LaAlO3 (space group Imma), Ca-on-La substitution, doped with 12.5% calcium by r2SCAN → calculated widest DOS gap near the Fermi level EF 4.391 eV, calculated ε(lowest unoccupied) − ε(highest occupied) 0.000 eV [measured: undoped LaAlO3 (perovskite): band gap 5.6 eV (d-state bandgap)]
Ca2PtZn (space group Amm2), (010) surface, 4.2 Å film by PBEsol (remark: doubtful: it includes the strain energy of another functional's geometry) → γ_surf 0.72 J/m2
beta-SiC by PBEsol → cell parameter a 13.07 angstrom [measured: a = 4.358 Å (β)]
Ga2NAs, thin film exposing the (11-20) face, ~7 Å thick, indexed on the ordered crystal's axes, outermost As replaced by Sb by PBEsol → ionisation energy 4.73 eV
ScGa3Al2N6 (space group P3m1), neutral missing N atom (site 6 of 6), 36-site supercell, all Δμ = 0 relative to the elemental phases by SevenNet-l3i5 (machine-learned potential) → formation enthalpy 5.55 eV
HfZr2N3 (space group I4/mmm), (110) surface, 6.8 Å film by PBEsol → density of states N(E) averaged over approximately EF ± 0.2 eV 0.334 states/eV per atom
SiO2, thin film exposing the (100) face, ≈8 Å thick, O → S substitution at the outermost O sites by PBEsol → calculated energy band gap 4.46 eV
(110)-oriented Ge2N2O surface (space group Cmc21), 19.7 Å thick layer by r2SCAN → γ_surf 1.51 J/m2
(110)-oriented YInN2 surface (space group P4/mmm), 7.1 Å thick layer by PBE (remark: doubtful: it includes the strain energy of another functional's geometry) → γ_surf 0.75 J/m2
Al2In2BP5 (space group Cm) by PBE → calculated Eg^dir 0.883 eV
SrAgNiAs2 (space group I-4m2), under +2% of biaxial strain in the (001) plane by PBE → density of states N(E) averaged over approximately EF ± 0.4 eV 0.389 states/eV per atom
SnCdO2, nanosheet by r2SCAN (remark: doubtful) → EA 3.64 eV
BiSbTe3 (space group R-3m), nanosheet, 1-layer by PBE+D3(BJ) → cleavage energy Ecl 0.47 J/m2
tetragonal AgGaS2 by PBEsol → heat of formation -0.53 eV per atom [measured: formation enthalpy -302.8 kJ/mol (298 K, EMF)]
Ga3As2Sb (space group Imm2) by PBEsol → volume per atom 24.5 Å³/atom
Ti3VC2N2 (space group R3m) by GFN1-xTB (tight binding) → bulk modulus 246 GPa
(11-20)-oriented Hf4C3N surface (space group R-3m), 6.6 Å thick layer by PBE → γ_surf 3.34 J/m2
KAg2SbTe4 (space group I-42m) by RPBE (remark: doubtful: it includes the strain energy of another functional's geometry) → heat of formation -0.19 eV per atom
ReSSe (space group R3m), nanosheet, 2L by LDA → density of states N(E) averaged over approximately EF ± 0.2 eV 0.677 states/eV per atom
K2Pb3P (space group R-3m) by PBE (remark: doubtful) → density of states N(E) averaged over approximately EF ± 0.4 eV 0.433 states/eV per atom
Ag, thin film exposing the (0001) face, ≈7 Å thick, Ag → Au substitution at the outermost Ag sites by PBE+D4 → electron work function 4.92 eV
ordered AgMg0.5Zn1.5 (space group Cmcm) by PBEsol → density of states N(E) averaged over approximately EF ± 0.4 eV 0.222 states/eV per atom, maximum zone-centre phonon frequency ω_max of the modelled cell 376.6 cm⁻¹
ScInAl2O6 (space group R3) by LDA → hole effective mass (harmonic mean over directions) 1.635 m_e
Sc2InAlN4 (space group R-3m), neutral Sc vacancy, 32-atom cell by PBEsol → mean outward NN displacement Δr around the defect 0.117 angstrom, maximum host-atom displacement 0.127 angstrom